1. T-phase (P42/nmc) ZrO$_2$ (101) film with 6 layers of metal ions and vacuum on both sides, indexed on a 3.6 × 3.6 × 5.2 Å cell, bare, doped with 1 Sn for Zr per 45 Å² cell, dopants in the second cation layer: one-shot HSE06 on r²SCAN+rVV10 orbitals and geometries (remark: not checked against measurements) solution energy (taking up rutile SnO2 and giving off monoclinic ZrO2) 0.422 eV per Sn